Calculated properties

HISS gives interstitial H near the Al₂O₃/In₀.₅Ga₀.₅As(110) interface (0.1 Å into the In0.5Ga0.5As from interface 2, the lower (110) face of In0.5Ga0.5As against Al2O3, bonded to 1 As at charge +1, bonded to 1 Ga at charge -1, Fermi level at the VBM of In0.5Ga0.5As, against H2 molecules) (remark: one site in one model; not checked against measurements) a formation energy for a defect charge of 0 of 1.08 eV and a formation energy for a defect charge of -1 of 1.35 eV.
binary-encounter-Bethe (BEB) theory on Hartree-Fock orbitals with an ωB97M-V threshold predicts that gaseous LaCl2(OSiMe3) (name: dichloro(trimethylsiloxo)lanthanum) (remark: not checked against measurements) has a Maxwellian EII rate coefficient at kT_e = 2 eV of 4.9e-16 m³/s, a Maxwellian EII rate coefficient at kT_e = 3 eV of 4.5e-15 m³/s, a Maxwellian EII rate coefficient at kT_e = 5 eV of 3.1e-14 m³/s and a Maxwellian EII rate coefficient at kT_e = 10 eV of 1.7e-13 m³/s.
DFT-r2SCAN gives an O atom (bonded to 3 In and 1 Ga; 2.70 Å from the defect) at an O vacancy holding one H (charge -1; as H on metal; the missing O was bonded to 2 In and 1 Ga; nearest metals In at 1.8 Å, In at 1.8 Å, Ga at 2.1 Å, In at 3.1 Å and Ga at 3.2 Å) in In-Ga-Zn oxide (amorphous, 4:2:3 metal atomic ratio) (remark: such values missed their lab check; a learned potential made the glass; it may ionize in a larger cell; metals trap two of the electrons, and in HSE06 such forms are almost never as stable as charge +1) a C_Q (e²qQ/h) of ¹⁷O of -2.43 MHz and an electric field gradient asymmetry parameter of 0.41.
r2SCAN+rVV10 predicts that a gain peak (mostly the O-H stretch of weakly hydrogen-bonded OH bonded to Ga and In) in the infrared difference spectrum (after less before, reacting groups only, field normal to the surface, 20 cm-1 line width) of the step O-SiH2(NEt2)* + H2O → O-SiH2(OH)* + HNEt2 (earlier: SiH2(NEt2)2 binds at O-H and loses NEt2 as HNEt2) on amorphous InGaZnO₄ slab bearing 6.9 OH per square nanometer of surface (1.2 nm² cell) (remark: not checked against measurements; one small patch, and a learned potential made the glass; the product may have lower forms) has an increase in infrared intensity per cell (equivalent single line of the same height) of 35 km/mol.
ωB97M-V/SMD//B3LYP-D4 with no outer waters predicts that aqueous [WO(C6H6O7)(OH)(H2O)] (distorted octahedral, doublet, ligand bound by 1 alcohol OH and 2 carboxyl O, protonated at carboxyl O and coordinated alcohol O; ligand, in any protonation state: citrate) has an IAO charge on W of 1.92 e, an intrinsic atomic orbital (IAO) charge of the citrato ligand of -1.10 e, a q_IAO(OH ligand) of -0.44 e, an IAO charge q(O) of the oxo group of -0.64 e, an intrinsic atomic orbital (IAO) charge of the aqua ligand of 0.26 e and a partial charge on the most positive H atom from intrinsic atomic orbital analysis of 0.459 e.
DFT-r2SCAN gives F on C's site next to Si on C's site in 4H-SiC in P63mc (4H polytype, charge -1, C1 symmetry) (remark: the structure may be metastable in r2SCAN) a F–Si bond length at the defect of 1.596 Å and a total spin moment m_spin of 0 μ_B.
r2SCAN on HSE06 geometries predicts that O on N's site next to Ti on Al's site in wurtzite AlN in P63mc (charge +1, spin 1/2, about Cs symmetry, nucleus: Al with 4 N at 1.87 to 1.91 Å, 2.98 Å from the atom with the most spin, mean of 2 alike) has a ²⁷Al quadrupolar coupling constant of 4.13 MHz and a Voronoi spin population of the atom of 0.002 electrons.
RPBE on r2SCAN geometries predicts that Na migration by the vacancy mechanism in Ta2AlC in P63/mmc (on Al's site, paired with a vacancy of Al) (remark: the same calculation in r2SCAN missed its lab check) has a diffusion activation energy at constant vacancy concentration of 0.91 eV.
HSE06 on r2SCAN geometries gives an O atom (bonded to 1 In and 2 Ga; 2.82 Å from the defect) at an O vacancy with one H 4.1 Å away (charge +1; as H on metal; the missing O was bonded to 3 Ga; the metals nearest to the vacant site are Ga at 2.2 Å, Ga at 2.6 Å, Ga at 2.9 Å, Ga at 3.1 Å and Ga at 3.1 Å) in amorphous indium gallium oxide with an atomic In:Ga ratio of 1:5 (remark: such values missed their lab check; a learned potential made the glass) a C_Q (e²qQ/h) of ¹⁷O of 5.62 MHz.
PBE0-D3(BJ)/SMD//B3LYP-D4 predicts that the aqueous cleavage of the In-N bond of In(OH)2(H2O)-NH2 (a cluster model of InN) by H3PO4 (3 further explicit waters, etchant at 1 mol/L, a path on which the metal first binds the new group) (remark: this method missed its lab check; the change with temperature is unreliable; the metal has fewer neighbors than in many solids, so may react far more easily than its film; the metal may hold too few waters; ωB97M-V's barriers on metals are below measured ones) has a log10 of the pseudo-first-order Eyring rate constant per bond in s⁻¹ at 160 °C and 1 mol/L etchant of 6.0.
r2SCAN molecular dynamics gives the recoil ejection of OH from the surface of bare m-HfO₂(-111) surface with HBr added (0.8 per nm²) (kick along the outward normal to the group OH as a whole, which has 2 O-Hf bonds to the surface and whose O lies 1.11 Å below the highest atom, 1.31 nm² cell at 0 K, one trajectory after a recoil of 7.527 eV) a max. displacement in the slab as the OH group gets clear of 0.18 Å.
r2SCAN+rVV10 predicts that polar orthorhombic (Pca21) HfO₂ with Ti on 12.5% of the cation sites ((001) film at 0% biaxial strain, one quasi-random Hf28Ti4O64 cell, uniform polarization reversal through the tetragonal structure) has a mean anion–cation relative displacement of 0.564 Å and an effective charge of an anion over its travel of -1.96 e.
r2SCAN+rVV10 predicts that In cluster with 3 atoms on Pt(111) (unreacted with the surface) (remark: this method missed its lab check; the program warned about an electronic state) has an energy of the non-flat (heaped or upright) geometry referenced to the flat-lying geometry of 1.75 eV.
PBEsol on HSE06 geometries predicts that interstitial Ir in α-quartz SiO2 in P3221 (charge +2, spin 1/2, about C1 symmetry, nucleus: O with 2 Si at 1.61 to 1.62 Å, 3.5 Å from the atom with the most spin) has a ¹⁷O isotropic hyperfine coupling constant of -1.62 MHz, a uniaxial hyperfine constant b of the oxygen-17 nucleus (A∥ = a + 2b) of -1.11 MHz, a ¹⁷O quadrupolar coupling constant CQ of -5.10 MHz and a Voronoi spin population of the atom of 0.011 electrons.
PBEsol on r2SCAN geometries predicts that solute Ag atoms in molybdenum monocarbide in P-6m2 (rich limits set by the pure elements or spontaneous vacancies, ignoring other compounds) (remark: the same calculation in r2SCAN missed its lab check; this route is in doubt) has an equilibrium activation energy Q for diffusion via C vacancies in the Mo-rich limit, measured from its lowest-energy site of 7.01 eV and a Q (V_C mechanism, equilibrium, C-rich, from the most stable site) of 8.36 eV.
binary-encounter-Bethe (BEB) theory on G0W0 levels//ωB97X-D3(BJ) gives gaseous Rh(acac)2 (name: bis(acetylacetonato)rhodium) (remark: not checked against measurements) an electron-impact TICS at 8 eV of 0.0248 Å², an electron-impact TICS at 10 eV of 0.971 Å², an electron-impact TICS at 12 eV of 2.71 Å², an electron-impact TICS at 15 eV of 6.33 Å², an electron-impact TICS at 20 eV of 14.5 Å² and an electron-impact TICS at 30 eV of 26.4 Å².
HSE06 on r2SCAN geometries gives an O atom (bonded to 3 Ga; 3.42 Å from the defect) at an O vacancy (charge +2; the missing O was bonded to 3 Ga; nearest metals Ga at 2.3 Å, Ga at 2.3 Å, Ga at 2.5 Å, Ga at 3.1 Å and Ga at 3.1 Å) in Ga₂O₃ in the amorphous state (remark: such values missed their lab check; a learned potential made the glass) a C_Q (e²qQ/h) of ¹⁷O of 6.14 MHz.
RPBE ΔSCF on r2SCAN+rVV10 geometries gives a C atom (in C2H5Zn; bonded to 3 H and C) of the adsorbed product of the step N-H* + ZnEt2 → N-ZnEt* + C2H6 on NH/TiN(111) (1 ML, bulk-continuation N sites) (coverage 1.08 per nm²) (remark: not checked against measurements; an idealized termination; the product may have lower forms; the hole is probably overscreened in this small cell) a C 1s core-level shift vs. C bonded to 3 H and C in gaseous DEZ (adsorbate-free surface work function added) of -2.22 eV.
PBEsol ΔSCF on r2SCAN+rVV10 geometries gives a C atom (bonded to H and 2 C; one of 4 alike) of intact adsorbed MgCp2 on bare GaN(10-10) surface (coverage 1.01 per nm²) (remark: not checked against measurements; partly dissociated, with a bond stretched by over 18%) a C 1s binding energy shift relative to C bonded to H, 2 C and Mg in gas-phase MgCp2 of -0.57 eV.
RPBE//rev-vdW-DF2 predicts that H2 adsorbed on Mo(110) precovered with 1.7 PhMe per nm² (1.75 nm² cell) (remark: the same calculation in rev-vdW-DF2 missed its lab check on clean surfaces; it may split as it lands; the search may have missed a lower arrangement of the layer; the clean surface's cell may differ in width) has an adsorption energy difference from the bare surface (positive if weaker) of 0.08 eV.
PBEsol on HSE06 geometries gives the Ge_Y–N_O center in cubic yttrium sesquioxide in Ia-3 (charge +1, spin 1/2, on the Y site with 6 O at a mean 2.28 Å, about C1 symmetry, nucleus: N with 1 Ge at 1.86 Å and 3 Y at 2.54 to 2.64 Å, part of the defect and with the most spin) (remark: the sign means little, as η is near 1) a ¹⁴N nuclear quadrupole coupling constant of -4.42 MHz.
ωB97M-V//ωB97X-D3(BJ) gives the product complex of the gas-phase protolysis ScHBr2 + H2 → ScH2Br + HBr (singlet) (remark: not checked against measurements) a relative enthalpy ΔH at 298 K (isolated reactants taken as zero) of 160.2 kJ mol⁻¹.
DFT-PBEsol gives anatase TiO2 with 3 P for Ti and 1 Li for Ti in 16 formula units (lowest arrangement found, stress-free, space group P1, the ideal anatase cell's axes a ≤ b) (remark: not checked against measurements; includes local shifts around the defects) an average polar displacement of Ti along a of 0.024 Å, a site-averaged Ti polar displacement δb of 0.009 Å, an average polar displacement of Ti along c of 0.046 Å and a polarization estimated from nominal ionic charges of 9.2 μC/cm2.
DFT-HSE06 predicts that interstitial H in amorphous In-Sb oxide (In:Sb = 5:1) (mean over sites) (remark: a learned potential made the glass; not checked against measurements; leaves out levels buried in the valence band, so may be too shallow; some of its traps are shallow in r2SCAN, and may ionise in a larger cell) has an occupied single-particle defect level vs. conduction band minimum, q = -1, hydroxyl adjacent to two trapped electrons of -0.72 eV.